When AlHf4C2 in Cmcm, orthorhombic is calculated with DFT (r2SCAN), the NN Hf–C separation is 2.26 angstrom and the NN Hf–Al separation is 2.73 angstrom.
We ran r²SCAN+U on PtFeNa4O6 in C2, monoclinic and found that its μ_0M is 0.35 T and its spin polarization at E_F is 100 %.
When Ru2NiSc3 in P4/mmm, tetragonal is calculated with DFT (r2SCAN), the formation energy is -0.59 eV/atom.
When C2H7CeO8S in P-1, triclinic is calculated with r²SCAN+rVV10, the Ce magnetic moment is 0.95 Bohr magnetons.
We ran DFT (r2SCAN) on Ga2CuCa8 in C2/m, monoclinic and found that its average volume per atom is 30.6 A^3/atom.
We ran DFT (r2SCAN) on AlIrCoTa in F-43m, cubic and found that its depth of the opposite-spin VBM below the overall VBM is 0.72 eV and its absolute difference between majority- and minority-spin CBM energies is 0.12 eV.
When TaTi2Hf in P4/mmm, tetragonal is calculated with DFT (r2SCAN), the NN Ti–Ta separation is 2.82 angstrom and the NN Hf–Ti separation is 3.01 angstrom.
We ran r²SCAN+U on Co3TeO6 in R3, rhombohedral and found that its dE_g/dP is 16.8 meV/GPa, its calculated hydrostatic deformation potential of the gap (dE_g/dlnV) is -2.83 eV, its calculated slope of the minimum direct gap vs. ln(V/V_0) is -2.81 eV, its normalized volume derivative of the magnetic moment, (V/M)(dM/dV) is 0.05 and its hydrostatic bulk modulus is 168 GPa.
We ran r²SCAN shifted to the HSE06 gap on EuSO5H in P2_1/c, monoclinic and found that its absorption threshold for vertical transitions at α = 1 μm⁻¹ is 3.07 eV, its calculated energy difference ΔE (absorption onset minus band gap) is 0.09 eV, its absorption threshold for vertical transitions at α = 10 μm⁻¹ is 3.09 eV, its coefficient of direct absorption for 589 nm light is 0.00 per μm and its maximum theoretical PV efficiency for a 0.5-micrometer-thick absorber (direct absorption only) is 3.6 %.
When UCu2NaCl8 in P-1, triclinic is calculated with r²SCAN+U, the electron DOS effective mass is 10 mₑ, the conduction band effective density of states N_c at 300 K is 8.4e+20 per cm³, the energy distance to the next-lowest conduction band with the same spin orientation is 1.01 eV, the m_h is 21 mₑ, the valence-band density-of-states effective mass is 9.4 mₑ and the effective valence band density of states (300 K) is 7.3e+20 per cm³.
We ran r²SCAN+rVV10 on Sn3Bi in Fm-3m and found that its DOS(E_F) (with SOC) is 0.53 per eV per atom.
We ran r²SCAN+U+rVV10 on C4H14N2O10Te2V2 in P-1, triclinic and found that its elastic stiffness C24 is -6.4 GPa, its elastic stiffness C25 is -5.3 GPa, its elastic stiffness C26 is 0.1 GPa, its elastic stiffness C34 is -6.5 GPa, its elastic stiffness C35 is -0.3 GPa and its elastic stiffness C36 is 4.4 GPa.